Simulation summary

| crystal | symmetry | method | O–neighbour distance averaged over the 4 closest atoms [Å] | S–neighbour distance averaged over the 4 closest atoms [Å] |
|---|---|---|---|---|
| MgZn₄S₂O₃ | Cm, no. 8 | r²SCAN | 2.008 | 2.314 |
| Y₂Lu₂SO₅ | C2, no. 5 | r²SCAN | 2.324 | 2.648 |